Simulation summary

| compound | symmetry | case | functional | remark | A$_{iso}$(⁶⁹Ga) [MHz] | Ga-69 dipolar hyperfine constant A$_{dip}$ (A∥ = A$_{iso}$ + 2A_dip) [MHz] |
|---|---|---|---|---|---|---|
| wurtzite GaN | P6$_{3}$mc | Ir interstitial, charge +2, spin 1/2, about Cs symmetry, nucleus: Ga with 4 N at 1.90 to 1.92 Å, 3.49 Å from the atom with the most spin | DD-PBE0 on HSE06 geometries | this charge is never the stable one; the isotropic part lacks core polarization | 3.60 | 5.84 |